DFT results

With r2SCAN+rVV10 with HSE06 band edges, we obtain for a BaNb4O6(001) contact on CdSiAs2(101) (remark: this method failed a lab check: a barrier's change between two metals on one substrate) an n-type Schottky barrier height of 1.06 eV and a p-type Schottky barrier height of 0.40 eV.
Calculations on AuGa2 on InAs(001) with r2SCAN with HSE06 band edges (remark: this method failed a lab check: a barrier's change between two contacts on one III–V crystal; this method failed a lab check: a barrier's change between two nitrides or other such compounds on Si or Ge) yield an n-type Schottky barrier height of -0.30 eV and a p-type Schottky barrier height of 0.55 eV.